Crystal  Case  Method  Remark  Energy relative to the P31c structure [meV/atom]
beta-Si$_3$N$_4$  input structure in space group P63/m  rSCAN  doubtful: it includes the strain energy of another functional's geometry  -3.41